DFT results

r²SCAN, against HSE06's band edges gives interstitial Se in β-MgMoO4 in C2/m a defect's donor level, below the conduction-band bottom of 2.71 eV, a defect's acceptor level, above the valence-band top of 3.67 eV and a defect's deepest level, from the nearer band edge of 2.49 eV.
a hydrogen-like model (on r²SCAN's band mass) predicts that an indium dopant on a ruthenium site in Ru₂SeS₃ in #4 (remark: a hydrogen-like estimate) has a defect's donor level, below the conduction-band bottom of 0.01 eV and a defect's deepest level, from the nearer band edge of 0.01 eV.